Computed values

According to DFT-HSE06, CaAg2F8 (space group P4/mcc) has a computed band gap of 3.42 eV.

According to DFT-HSE06, Ca2NiIrN2 (space group P42/mnm) has a computed band gap of 0.00 eV.

According to DFT-HSE06, Cs2Pu3O8(SeO3)2 (space group P-1) has a computed band gap of 2.74 eV.

According to DFT-HSE06, Hf(AsO4)F (space group C2/m) has a computed band gap of 6.80 eV.

According to DFT-HSE06, BaAl2Te4 (space group I4/m) has a computed band gap of 2.39 eV.

At the DFT-HSE06 level, Pu2OSeBr2 (space group Pmc21) shows a computed band gap of 1.91 eV.

At the DFT-HSE06 level, La2Cu2O5 (space group P-1) shows a computed band gap of 2.59 eV.

According to DFT-HSE06, Li6Sb2S7 (space group C2/m) has a computed band gap of 0.00 eV.

According to r2SCAN+U+rVV10, K5V3Cl12 (space group P-62m) has a computed band gap of 0.00 eV.

According to DFT-HSE06, PrSeF (space group P4/nmm) (remark: 4f levels left out) has a computed band gap of 1.76 eV.

According to DFT-HSE06, PrEuCuS3 (space group Pnma) (remark: 4f levels left out) has a computed band gap of 1.17 eV.

At the DFT-r2SCAN level, SrAg2Si2 (space group P4/nmm) shows a computed band gap of 0.00 eV.

At the DFT-r2SCAN level, ScTl (space group P4/mmm) shows a computed band gap of 0.00 eV.

According to DFT-HSE06, Rb2HgF4 (space group I4/mmm) has a computed band gap of 3.62 eV.

At the DFT-r2SCAN level, NbPt5 (space group Cmmm) shows a computed band gap of 0.00 eV.

According to DFT-HSE06, Rb3LaNp2O9 (space group P-3m1) has a computed band gap of 3.66 eV.

At the DFT-HSE06 level, Na4AlCr3O8 (space group R-3m) shows a computed band gap of 4.97 eV.

At the DFT-HSE06 level, Fr2IBr (space group R-3m) shows a computed band gap of 4.60 eV.

According to DFT-HSE06, KSr2NpO5 (space group Immm) has a computed band gap of 3.25 eV.

At the DFT-HSE06 level, LiZnAsO4·H2O (space group Pna21) shows a computed band gap of 5.36 eV.

At the DFT-HSE06 level, Ba4InTe5 (space group I4) shows a computed band gap of 0.46 eV.

At the DFT-HSE06 level, C24H20CuN14O6 (space group P-1) shows a computed band gap of 3.53 eV.

According to r2SCAN+U, NiPuF6 (space group R-3) has a computed band gap of 1.50 eV.

According to DFT-HSE06, CaOs2O6 (space group P-31m) has a computed band gap of 2.43 eV.